{"compound": "Zr4Zn2In5", "space_group": "P2/m", "system": "neutral Zn interstitial, vs. pure elements, 33 atoms/cell", "method": "DFT (PBEsol)", "E_f [eV]": 0.87}